Crystal & Symmetry & Case & Functional & Remark & Result \\
\hline
glassy InGaZnO$_{4}$ & - & O atom (bonded to 2 In, 1 Ga and 1 Zn; 2.91 Å from the defect) at an O vacancy (charge +2; the missing O was bonded to 1 In and 2 Zn; nearest metals In at 2.2 Å, Zn at 2.4 Å, Zn at 2.5 Å, Ga at 2.7 Å and Ga at 2.8 Å) & HSE06 on r2SCAN geometries & such values missed their lab check; a learned potential made the glass & C_Q(¹⁷O) -1.67 MHz \\
wurtzite AlN with B on 8.33% of the cation sites, with the dopants filling adjacent basal planes in turn & - & stress-free, Al44B4N48 cell & r2SCAN+rVV10 & - & static dielectric constant in the c-plane, strain-clamped 8.42; static dielectric constant along c at fixed strain 9.39 \\
Ge & Fd-3m & ordered alloy with Si on 1 of 8 Ge sites, neutral Ge7Si cell of symmetry P-43m, in tension along [111], other stresses relaxed & r2SCAN meta-GGA & - & transverse strain along [1$\bar{1}$0] at 1% tensile strain -0.1 %; transverse strain along [1$\bar{1}$0] at 2.5% tensile strain -0.3 %; transverse strain along [1$\bar{1}$0] at 5% tensile strain -0.5 %; transverse strain along [1$\bar{1}$0] at 7.5% tensile strain -0.7 %; transverse strain along [1$\bar{1}$0] at 10% tensile strain -1.0 %; transverse strain along [1$\bar{1}$0] at 12.5% tensile strain -1.0 % \\
gaseous Ir(OH)3 & - & name: trihydroxoiridium & ωB97M-V//ωB97X-D3(BJ) & - & Ir 5d character of the excess-electron orbital in the relaxed anion 70 %; O 2p character of the excess-electron orbital in the relaxed anion 28 %; r$_{rms}$ of the extra electron's orbital in the relaxed anion 1.4 Å \\